Q: What does DFT-PBEsol give for cubic ScPt₂Zn in Fm3̄m, #225 (remark: doubtful: the cell is unstable against strain in DFT)?
A: The elastic constant C11 is 120.1 GPa, the elastic constant C12 is 191.6 GPa and the elastic constant C44 is 74.22 GPa.

Task: estimate the DFT-r2SCAN result for NaAuS in P63/mmc (remark: doubtful: the cell is unstable against strain in DFT).
Answer: elastic constant C11 -16.88 GPa, elastic constant C12 226.0 GPa, elastic constant C13 16.62 GPa, elastic constant C33 40.67 GPa and elastic constant C44 9.78 GPa

Q: What does vdW-DF-C09 give for trigonal PbInAlF₆ in P312, #149 (remark: doubtful: the cell is unstable against strain in DFT)?
A: The elastic constant C11 is 77.94 GPa, the elastic constant C12 is 75.81 GPa, the elastic constant C13 is 25.23 GPa, the elastic constant C33 is 22.68 GPa and the elastic constant C44 is 12.94 GPa.

Q: What does MACE-MPA-0 (machine-learned potential) give for rhombohedral TaV₃O₈ in R3̄, #148 (remark: doubtful: it relaxed to a cell whose proportions differ from the given one's by over 8%)?
A: The elastic constant C11 is 278.4 GPa, the elastic constant C12 is 245.2 GPa, the elastic constant C13 is 225.0 GPa, the elastic constant C33 is 334.6 GPa and the elastic constant C44 is 72.71 GPa.

Q: What does DFT-PBEsol give for tetragonal Pt₄S in P4̄2₁c, #114 (remark: doubtful: the cell is unstable against strain in DFT)?
A: The elastic constant C11 is -27.22 GPa, the elastic constant C12 is 514.5 GPa, the elastic constant C13 is 215.7 GPa, the elastic constant C33 is 244.4 GPa and the elastic constant C44 is 19.20 GPa.

Q: What does MACE-MPA-0 (machine-learned potential) give for ThCu2As2 in P-3m1 (remark: doubtful: the cell is unstable against strain in DFT)?
A: The elastic constant C11 is 155.1 GPa, the elastic constant C12 is 53.65 GPa, the elastic constant C13 is 59.22 GPa, the elastic constant C33 is 162.8 GPa and the elastic constant C44 is -10.24 GPa.

Q: What does DFT-PBEsol give for BiNbO4 in I41/a (remark: doubtful: the cell is unstable against strain in DFT)?
A: The elastic constant C11 is 195.2 GPa, the elastic constant C12 is 138.7 GPa, the elastic constant C13 is 72.43 GPa, the elastic constant C33 is 163.3 GPa and the elastic constant C44 is 25.65 GPa.

Q: What does DFT-r2SCAN give for tetragonal Zr₂CoPtCu₂Ga₂ in P4̄m2, #115 (remark: doubtful: the cell is unstable against strain in DFT)?
A: The elastic constant C11 is 176.7 GPa, the elastic constant C12 is 156.7 GPa, the elastic constant C13 is 154.2 GPa, the elastic constant C33 is 181.1 GPa and the elastic constant C44 is -39.80 GPa.

Task: estimate the PET-MAD-S 1.6 (machine-learned potential) result for rhombohedral TlTaF₆ in R3̄m, #166.
Answer: elastic constant C11 26.53 GPa, elastic constant C12 12.43 GPa, elastic constant C13 8.80 GPa, elastic constant C33 26.34 GPa and elastic constant C44 0.71 GPa

Q: What does PET-MAD-S 1.6 (machine-learned potential) give for trigonal Rb₂Cd₂PAs in P3m1, #156 (keeping the Rb₂Ge₂PAs lattice)?
A: The elastic constant C11 is 8.33 GPa, the elastic constant C12 is 23.79 GPa, the elastic constant C13 is 50.78 GPa, the elastic constant C33 is 39.16 GPa and the elastic constant C44 is 3.10 GPa.

Task: estimate the DFT-r2SCAN result for tetragonal Au₂CuZrTe₄ in I4̄2m, #121 (remark: doubtful: the cell is unstable against strain in DFT).
Answer: elastic constant C11 48.03 GPa, elastic constant C12 70.30 GPa, elastic constant C13 52.10 GPa, elastic constant C33 57.99 GPa and elastic constant C44 -6.71 GPa

Q: What does SevenNet-l3i5 (machine-learned potential) give for tetragonal Nb₄VCo₅ in P4/mmm, #123?
A: The elastic constant C11 is 171.2 GPa, the elastic constant C12 is 175.7 GPa, the elastic constant C13 is 178.9 GPa, the elastic constant C33 is 209.1 GPa and the elastic constant C44 is 38.23 GPa.

Q: What does SevenNet-0 (machine-learned potential) give for tetragonal V₅W₂Cr in I4/mmm, #139?
A: The elastic constant C11 is 270.0 GPa, the elastic constant C12 is 253.8 GPa, the elastic constant C13 is 200.9 GPa, the elastic constant C33 is 305.9 GPa and the elastic constant C44 is -16.44 GPa.

Task: estimate the PET-OMAD-S (machine-learned potential) result for hexagonal MgAuBi in P6₃/mmc, #194.
Answer: elastic constant C11 53.87 GPa, elastic constant C12 130.8 GPa, elastic constant C13 47.33 GPa, elastic constant C33 132.2 GPa and elastic constant C44 5.86 GPa

Task: estimate the DFT-PBEsol result for V3NP in I4/mcm (remark: doubtful: the cell is unstable against strain in DFT).
Answer: elastic constant C11 444.8 GPa, elastic constant C12 153.3 GPa, elastic constant C13 148.1 GPa, elastic constant C33 479.9 GPa and elastic constant C44 -16.25 GPa

Task: estimate the SevenNet-0 (machine-learned potential) result for TiRuCN in R3m.
Answer: elastic constant C11 346.4 GPa, elastic constant C12 342.8 GPa, elastic constant C13 208.2 GPa, elastic constant C33 307.5 GPa and elastic constant C44 -429.4 GPa